DFT results

According to r2SCAN+U shifted to the HSE06 gap, ordered Na1.5Li1.5VF6 (R-3c, rhombohedral) has an onset of direct absorption at 10 per μm of 7.49 eV, a direct absorption at 589 nm of 0.00 per μm and an efficiency of an ideal solar cell 0.5 μm thick by direct absorption of 0.1 %.

According to r2SCAN shifted to the HSE06 gap + spin-orbit coupling, Cs2AgBiF6 (Fm-3m, cubic) has an onset of direct absorption at 10 per μm of 4.44 eV, a direct absorption at 589 nm of 0.00 per μm and an efficiency of an ideal solar cell 0.5 μm thick by direct absorption of 0.0 %.

At the r2SCAN shifted to the HSE06 gap level, Fr2RbGaF6 (Fm-3m) shows an onset of direct absorption at 10 per μm of 8.99 eV, a direct absorption at 589 nm of 0.00 per μm and an efficiency of an ideal solar cell 0.5 μm thick by direct absorption of 0.0 %.